Calculated properties

compound & space group & theory & remark & formation energy [eV atom⁻¹] \\
\hline
GaAl4N2Sb3 & I-4m2 & vdW-DF2 & doubtful: it includes the strain energy of another functional's geometry & -0.21 \\